With r²SCAN+rVV10, we obtain for monoclinic calcium scandium zirconium antimonide (Ca2ScZrSb4) [#10] a (ρλ)_max (worst transport axis) of 67.0 ×10⁻¹⁶ Ω m².

With r²SCAN+rVV10, we obtain for Cs3RbMg2Cl8 [P-3m1] a ⟨q_Bader⟩(Cs) of 0.89 e, a ⟨q_Bader⟩(Rb) of 0.84 e, a ⟨q_Bader⟩(Mg) of 1.72 e and a ⟨q_Bader⟩(Cl) of -0.87 e.

With r2SCAN, we obtain for trigonal Ba-Sn-Bi compound Ba2Sn6Bi [#164] an optical absorption per unit volume of a small spherical particle in water between 400 and 700 nm of 15 μm²/μm³ and an optical absorption per unit volume of a small spherical particle in water between 700 and 1350 nm of 3.9 μm²/μm³.

Calculations on ZrMo2O8 [C2/c] with r2SCAN yield an elastic constant C44 of 49.5 GPa, an elastic constant C55 of 48.5 GPa, an elastic constant C66 of 71.3 GPa, an elastic constant C15 of 6.8 GPa, an elastic constant C25 of 19.3 GPa and an elastic constant C35 of -2.8 GPa.